DFT results

Q: What does LDA give for the (001) surface of rock-salt CrN (Fm-3m) (4.1 Å film) (remark: not the ground state; doubtful)?
A: The net spin moment is 0.00 μB/atom.

Q: What does HSE06 give for the Al5CoRu4(110) surface (No. 123) (thickness t = 4.2 Å)?
A: The net spin moment is 0.33 μB/atom.

Task: estimate the HSE06 result for EuCa2SnPb3 (C2/c).
Answer: net spin moment 1.01 μB/atom

Task: estimate the r2SCAN result for the Ni6Pd2Fe(001) surface (No. 12) (thickness t = 10.8 Å).
Answer: net spin moment 0.91 μB/atom

Q: What does LDA give for the NiYb2BaO5(100) surface (No. 71) (thickness t = 5.5 Å)?
A: The net spin moment is 0.21 μB/atom.

Q: What does HSE06 give for the (100) surface of Fe5Rh (C2/m) (4.3 Å film)?
A: The net spin moment is 2.85 μB/atom.

Task: estimate the HSE06 result for the MnLaSbO6(11-20) surface (No. 149) (thickness t = 7.7 Å).
Answer: net spin moment 0.33 μB/atom

Task: estimate the TM result for MnK2Cl4Br2 (No. 139).
Answer: net spin moment 0.33 μB/atom

Task: estimate the HSEsol result for the Co2RhIr(100) surface (No. 119) (thickness t = 5.4 Å).
Answer: net spin moment 1.68 μB/atom

Task: estimate the PBEsol result for ZnVO3 (Cmcm).
Answer: net spin moment 0.20 μB/atom

Task: estimate the LDA result for a thin film exposing the (001) face of NiPd4 (~9 Å thick ({100} of the parent cubic lattice), outermost Pd replaced by Li).
Answer: net spin moment 0.13 μB/atom

Task: estimate the HSE06 result for the (001) surface of Nb4CrN5 (I4/m) (6.5 Å film).
Answer: net spin moment 0.33 μB/atom